{"compound": "H absorbed interstitially just under the (111) surface of Ir", "system": "H coverage of 1.7 atoms/nm², most favorable site 2.15 to 4.3 Å beneath the surface", "method": "r2SCAN+rVV10 on rescaled rev-vdW-DF2 geometries", "remark": "the same calculation in rev-vdW-DF2 missed its lab check on pure metals", "E_abs(H) vs. ½ H₂(g) (exothermic if < 0) [eV]": 1.03, "energy with respect to surface-adsorbed H [eV]": 1.61}